Simulation summary

- orthorhombic LaRh(010)/trigonal CaMg$_2$Bi$_2$(0001) stack: r2SCAN+rVV10 with HSE06 band edges (remark: this method failed a lab check: a barrier's change between two metals on one substrate) E$_c$ − E$_F$ at the interface 0.671 eV
- P63/mmc Os(0001) on F-43m VFeSb(110): r2SCAN+rVV10 with HSE06 band edges (remark: this method failed a lab check: a barrier's change between two metals on one substrate) E$_c$ − E$_F$ at the interface 0.570 eV, E$_F$ − E$_v$ at the interface 0.875 eV
- hexagonal V$_2$AlC(0001)/monoclinic AlGa$_3$N$_4$(010) [wurtzite (11-20)] stack: r2SCAN+rVV10 with HSE06 band edges (remark: this method failed a lab check: a barrier's change between two metals on one substrate) E$_c$ − E$_F$ at the interface 0.526 eV, E$_F$ − E$_v$ at the interface 3.21 eV
- P63/mmc Ta3AlC2(0001) on R-3c AlF3(0001): r2SCAN+rVV10 with HSE06 band edges (remark: this method failed a lab check: a barrier's change between two metals on one substrate) E$_c$ − E$_F$ at the interface 2.47 eV, E$_F$ − E$_v$ at the interface 8.27 eV
- interface between SrSi and Si(111): r2SCAN with HSE06 band edges E$_c$ − E$_F$ at the interface 0.682 eV, E$_F$ − E$_v$ at the interface 0.437 eV
- MgCu2-type HfMo$_2$(110)/mullite-type Bi$_2$Al$_4$O$_9$(001) stack: r2SCAN+rVV10 with HSE06 band edges (remark: this method failed a lab check: a barrier's change between two metals on one substrate) E$_c$ − E$_F$ at the interface 1.22 eV, E$_F$ − E$_v$ at the interface 2.64 eV
- NiSi2 on Ge(110): r2SCAN with HSE06 band edges E$_c$ − E$_F$ at the interface 0.478 eV, E$_F$ − E$_v$ at the interface 0.175 eV
- Ir(111)–monolayer PdS$_2$ interface: r2SCAN+rVV10 with HSE06 band edges (remark: the sheet didn't stay whole; this method failed a lab check: a barrier's change between two contacts, against spectra) E$_c$ − E$_F$ at the interface 0.642 eV, E$_F$ − E$_v$ at the interface 1.60 eV
- Fm-3m Au(110) on P-4m2 AlInAs2(100) [zincblende (110)]: r2SCAN+rVV10 with HSE06 band edges (remark: this method failed a lab check: a barrier's change between two metals on one substrate) E$_c$ − E$_F$ at the interface 0.693 eV, E$_F$ − E$_v$ at the interface 0.705 eV
- CuZn(110) on HfO2(101) (tetragonal zirconia structure): r2SCAN+rVV10 with HSE06 band edges E$_c$ − E$_F$ at the interface 2.29 eV
- Nb on BeTe(001): r2SCAN with HSE06 band edges (remark: this method failed a lab check: a barrier's change between two contacts on one III–V crystal; this method failed a lab check: a barrier's change between two nitrides or other such compounds on Si or Ge) E$_c$ − E$_F$ at the interface 1.90 eV, E$_F$ − E$_v$ at the interface 0.505 eV
- trigonal Ta$_2$C(0001)/orthorhombic Si$_2$N$_2$O(110) stack: r2SCAN+rVV10 with HSE06 band edges (remark: this method failed a lab check: a barrier's change between two metals on one substrate) E$_c$ − E$_F$ at the interface 3.01 eV, E$_F$ − E$_v$ at the interface 3.64 eV